{"formula": "TiBr4 on clean Cu(111)", "case": "non-dissociative adsorption, θ = 1.14 nm⁻²", "xc": "r²SCAN+rVV10", "surface distortion energy [eV]": 0.23, "energy cost of distorting the adsorbate from its free geometry to its adsorbed geometry [eV]": 2.82, "interaction energy between the deformed adsorbate and the deformed surface [eV]": -5.01, "E_ads,nl (nonlocal dispersion part of the adsorption energy) [eV]": -0.83, "adsorption ΔZPE [eV]": -0.01, "maximum harmonic frequency of the adsorbate [1/cm]": 298}
{"formula": "ZrCl4 adsorbed on Si(100)-(2×1), with one H on each dimer atom", "case": "coverage 0.85 per nm², intact", "xc": "r²SCAN+rVV10", "surface distortion energy [eV]": 0.03, "energy cost of distorting the adsorbate from its free geometry to its adsorbed geometry [eV]": 0.09, "interaction energy between the deformed adsorbate and the deformed surface [eV]": -0.59, "E_ads,nl (nonlocal dispersion part of the adsorption energy) [eV]": -0.35, "adsorption ΔZPE [eV]": 0.01, "maximum harmonic frequency of the adsorbate [1/cm]": 412}
{"formula": "SiMe3(NHSiMe3) adsorbed on Ru(0001), with a quarter layer of O in hcp hollows (2×2)", "case": "non-dissociative adsorption, θ = 0.99 nm⁻²", "xc": "r²SCAN+rVV10", "surface distortion energy [eV]": 0.04, "energy cost of distorting the adsorbate from its free geometry to its adsorbed geometry [eV]": 0.19, "interaction energy between the deformed adsorbate and the deformed surface [eV]": -1.61, "E_ads,nl (nonlocal dispersion part of the adsorption energy) [eV]": -0.81}
{"formula": "SiI4 adsorbed on bare Ge(100), with buckled dimers (p(2×2))", "case": "coverage 0.78 per nm², intact", "xc": "r²SCAN+rVV10", "remark": "partly dissociated, with a bond stretched by over 18%; at best metastable, as a reacted form is lower in r2SCAN+rVV10", "surface distortion energy [eV]": 0.82, "energy cost of distorting the adsorbate from its free geometry to its adsorbed geometry [eV]": 3.87, "interaction energy between the deformed adsorbate and the deformed surface [eV]": -6.41, "E_ads,nl (nonlocal dispersion part of the adsorption energy) [eV]": -0.60, "adsorption ΔZPE [eV]": -0.02, "maximum harmonic frequency of the adsorbate [1/cm]": 322}
{"formula": "adsorbed WCl6 on clean anatase-TiO2(101)", "case": "non-dissociative adsorption, θ = 0.86 nm⁻²", "xc": "r²SCAN+rVV10", "remark": "at best metastable, as a reacted form is lower in r2SCAN+rVV10", "surface distortion energy [eV]": 0.04, "energy cost of distorting the adsorbate from its free geometry to its adsorbed geometry [eV]": 0.04, "interaction energy between the deformed adsorbate and the deformed surface [eV]": -0.87, "E_ads,nl (nonlocal dispersion part of the adsorption energy) [eV]": -0.47}
{"formula": "Mo(CO)6 on clean Mo(110)", "case": "non-dissociative adsorption, θ = 0.89 nm⁻²", "xc": "r²SCAN+rVV10", "remark": "partly dissociated, with a bond stretched by over 18%", "surface distortion energy [eV]": 0.76, "energy cost of distorting the adsorbate from its free geometry to its adsorbed geometry [eV]": 6.19, "interaction energy between the deformed adsorbate and the deformed surface [eV]": -12.29, "E_ads,nl (nonlocal dispersion part of the adsorption energy) [eV]": -1.02}
{"formula": "atomic hydrogen adsorbed on the clean (111) facet of Ag", "case": "adsorbate surface density 0.87 × 10¹⁸ m⁻²", "xc": "r²SCAN+rVV10", "surface distortion energy [eV]": 0.03, "interaction energy between the deformed adsorbate and the deformed surface [eV]": -2.26, "E_ads,nl (nonlocal dispersion part of the adsorption energy) [eV]": -0.04, "adsorption ΔZPE [eV]": 0.14, "maximum harmonic frequency of the adsorbate [1/cm]": 851}
{"formula": "atomic nitrogen adsorbed on the clean (111) facet of Ni", "case": "adsorbate surface density 1.20 × 10¹⁸ m⁻²", "xc": "r²SCAN+rVV10", "surface distortion energy [eV]": 0.14, "interaction energy between the deformed adsorbate and the deformed surface [eV]": -5.15, "E_ads,nl (nonlocal dispersion part of the adsorption energy) [eV]": -0.11, "adsorption ΔZPE [eV]": 0.10, "maximum harmonic frequency of the adsorbate [1/cm]": 631}
{"formula": "SiF4 on clean Ir(111)", "case": "non-dissociative adsorption, θ = 0.98 nm⁻²", "xc": "r²SCAN+rVV10", "surface distortion energy [eV]": 0.00, "energy cost of distorting the adsorbate from its free geometry to its adsorbed geometry [eV]": 0.00, "interaction energy between the deformed adsorbate and the deformed surface [eV]": -0.35, "E_ads,nl (nonlocal dispersion part of the adsorption energy) [eV]": -0.25, "adsorption ΔZPE [eV]": 0.01, "maximum harmonic frequency of the adsorbate [1/cm]": 1021}
{"formula": "(2,4-dimethylpentadienyl)(ethylcyclopentadienyl)ruthenium adsorbed on bare TiN(100)", "case": "non-dissociative adsorption, θ = 0.86 nm⁻²", "xc": "r²SCAN+rVV10", "surface distortion energy [eV]": 0.03, "energy cost of distorting the adsorbate from its free geometry to its adsorbed geometry [eV]": 0.02, "interaction energy between the deformed adsorbate and the deformed surface [eV]": -1.11, "E_ads,nl (nonlocal dispersion part of the adsorption energy) [eV]": -0.72}
{"formula": "OH adsorbate on a clean bixbyite Y2O3(111) slab", "case": "non-dissociative adsorption, θ = 0.52 nm⁻²", "xc": "r²SCAN+rVV10", "surface distortion energy [eV]": 1.94, "energy cost of distorting the adsorbate from its free geometry to its adsorbed geometry [eV]": 0.01, "interaction energy between the deformed adsorbate and the deformed surface [eV]": -4.45, "E_ads,nl (nonlocal dispersion part of the adsorption energy) [eV]": -0.11, "adsorption ΔZPE [eV]": 0.12, "maximum harmonic frequency of the adsorbate [1/cm]": 3827}
{"formula": "HCl adsorbate on a GaN(10-10) slab whose top Ga each carry one F and whose top N each carry one H", "case": "non-dissociative adsorption, θ = 1.01 nm⁻²", "xc": "r²SCAN+rVV10", "remark": "at best metastable, as a reacted form is lower in r2SCAN+rVV10", "surface distortion energy [eV]": 0.03, "energy cost of distorting the adsorbate from its free geometry to its adsorbed geometry [eV]": 0.00, "interaction energy between the deformed adsorbate and the deformed surface [eV]": -0.52, "E_ads,nl (nonlocal dispersion part of the adsorption energy) [eV]": -0.14, "adsorption ΔZPE [eV]": 0.04, "maximum harmonic frequency of the adsorbate [1/cm]": 2831}
{"formula": "thiophene adsorbed on bare θ-TaN(0001), ending in Ta", "case": "non-dissociative adsorption, θ = 1.12 nm⁻²", "xc": "r²SCAN+rVV10", "remark": "the surface is metastable, as it has a lower form; at best metastable, as a reacted form is lower in r2SCAN+rVV10", "surface distortion energy [eV]": 0.21, "energy cost of distorting the adsorbate from its free geometry to its adsorbed geometry [eV]": 4.07, "interaction energy between the deformed adsorbate and the deformed surface [eV]": -8.41, "E_ads,nl (nonlocal dispersion part of the adsorption energy) [eV]": -0.63}
{"formula": "MeSO3H adsorbed on amorphous SiO2 with 4.1 F per nm²", "case": "non-dissociative adsorption, θ = 0.69 nm⁻²", "xc": "r²SCAN+rVV10", "remark": "one small patch, and a learned potential made the glass; the surface is metastable, as it has a lower form", "surface distortion energy [eV]": 0.05, "energy cost of distorting the adsorbate from its free geometry to its adsorbed geometry [eV]": 0.02, "interaction energy between the deformed adsorbate and the deformed surface [eV]": -0.76, "E_ads,nl (nonlocal dispersion part of the adsorption energy) [eV]": -0.30}
{"formula": "CH4 on Si0.5Ge0.5(100) with Si–OH and Ge–H on every dimer, arranged on alternate sides of the row", "case": "non-dissociative adsorption, θ = 0.82 nm⁻²", "xc": "r²SCAN+rVV10", "remark": "one random arrangement of the alloy", "surface distortion energy [eV]": 0.02, "energy cost of distorting the adsorbate from its free geometry to its adsorbed geometry [eV]": 0.00, "interaction energy between the deformed adsorbate and the deformed surface [eV]": -0.19, "E_ads,nl (nonlocal dispersion part of the adsorption energy) [eV]": -0.10, "adsorption ΔZPE [eV]": 0.04, "maximum harmonic frequency of the adsorbate [1/cm]": 3158}
{"formula": "Se(SiMe3)2 adsorbed on hydroxylated α-Al2O3(0001), with 15.3 bridging OH per nm²", "case": "non-dissociative adsorption, θ = 0.73 nm⁻²", "xc": "r²SCAN+rVV10", "surface distortion energy [eV]": 0.02, "energy cost of distorting the adsorbate from its free geometry to its adsorbed geometry [eV]": 0.10, "interaction energy between the deformed adsorbate and the deformed surface [eV]": -1.00, "E_ads,nl (nonlocal dispersion part of the adsorption energy) [eV]": -0.55}
{"formula": "SiH3(NiPr2) adsorbed at the bare (-111) face of monoclinic ZrO2", "case": "non-dissociative adsorption, θ = 0.75 nm⁻²", "xc": "r²SCAN+rVV10", "surface distortion energy [eV]": 0.57, "energy cost of distorting the adsorbate from its free geometry to its adsorbed geometry [eV]": 1.96, "interaction energy between the deformed adsorbate and the deformed surface [eV]": -3.79, "E_ads,nl (nonlocal dispersion part of the adsorption energy) [eV]": -0.66}
{"formula": "O3 adsorbed on bare GaAs(110)", "case": "coverage 0.74 per nm², intact", "xc": "r²SCAN+rVV10", "remark": "at best metastable, as a reacted form is lower in r2SCAN+rVV10; a bond of the surface opens", "surface distortion energy [eV]": 2.21, "energy cost of distorting the adsorbate from its free geometry to its adsorbed geometry [eV]": 1.52, "interaction energy between the deformed adsorbate and the deformed surface [eV]": -6.11, "E_ads,nl (nonlocal dispersion part of the adsorption energy) [eV]": -0.16, "adsorption ΔZPE [eV]": 0.02, "maximum harmonic frequency of the adsorbate [1/cm]": 863}
{"formula": "SiMe3(NMe2) adsorbed on hydroxylated monoclinic HfO2(001), with 7.6 bridging OH per nm²", "case": "coverage 0.95 per nm², intact", "xc": "r²SCAN+rVV10", "surface distortion energy [eV]": 0.16, "energy cost of distorting the adsorbate from its free geometry to its adsorbed geometry [eV]": 0.04, "interaction energy between the deformed adsorbate and the deformed surface [eV]": -1.17, "E_ads,nl (nonlocal dispersion part of the adsorption energy) [eV]": -0.49}
{"formula": "TiCl4 on clean Pt(111)", "case": "non-dissociative adsorption, θ = 0.94 nm⁻²", "xc": "r²SCAN+rVV10", "remark": "the program warned about an electronic state", "surface distortion energy [eV]": 0.23, "energy cost of distorting the adsorbate from its free geometry to its adsorbed geometry [eV]": 2.87, "interaction energy between the deformed adsorbate and the deformed surface [eV]": -5.00, "E_ads,nl (nonlocal dispersion part of the adsorption energy) [eV]": -0.76, "adsorption ΔZPE [eV]": 0.01, "maximum harmonic frequency of the adsorbate [1/cm]": 439}
{"formula": "Cr(CO)6 adsorbed on bare Co(0001)", "case": "coverage 1.19 per nm², intact", "xc": "r²SCAN+rVV10", "surface distortion energy [eV]": 0.38, "energy cost of distorting the adsorbate from its free geometry to its adsorbed geometry [eV]": 3.52, "interaction energy between the deformed adsorbate and the deformed surface [eV]": -5.98, "E_ads,nl (nonlocal dispersion part of the adsorption energy) [eV]": -0.95}
{"formula": "AlMe3 adsorbed on a free monolayer of MoSe2", "case": "non-dissociative adsorption, θ = 0.66 nm⁻²", "xc": "r²SCAN+rVV10", "surface distortion energy [eV]": 0.01, "energy cost of distorting the adsorbate from its free geometry to its adsorbed geometry [eV]": 0.09, "interaction energy between the deformed adsorbate and the deformed surface [eV]": -0.64, "E_ads,nl (nonlocal dispersion part of the adsorption energy) [eV]": -0.34}
{"formula": "atomic H adsorbed on bare NiSi(010), in the setting Pnma, whose b is the shortest axis", "case": "adsorbate surface density 0.89 × 10¹⁸ m⁻²", "xc": "r²SCAN+rVV10", "remark": "the thin slab distorts; the surface is metastable, as it has a lower form", "surface distortion energy [eV]": 0.08, "interaction energy between the deformed adsorbate and the deformed surface [eV]": -3.09, "E_ads,nl (nonlocal dispersion part of the adsorption energy) [eV]": -0.03, "adsorption ΔZPE [eV]": 0.20, "maximum harmonic frequency of the adsorbate [1/cm]": 2089}
{"formula": "NH2 on F-terminated wurtzite ZnO(10-10), 11.9 F per nm²", "case": "non-dissociative adsorption, θ = 0.75 nm⁻²", "xc": "r²SCAN+rVV10", "remark": "the gap nearly closes, so it's sensitive to the cell and method; the surface is metastable, as it has a lower form; a bond of the surface opens", "surface distortion energy [eV]": 2.58, "energy cost of distorting the adsorbate from its free geometry to its adsorbed geometry [eV]": 0.01, "interaction energy between the deformed adsorbate and the deformed surface [eV]": -3.73, "E_ads,nl (nonlocal dispersion part of the adsorption energy) [eV]": -0.21, "adsorption ΔZPE [eV]": 0.22, "maximum harmonic frequency of the adsorbate [1/cm]": 3508}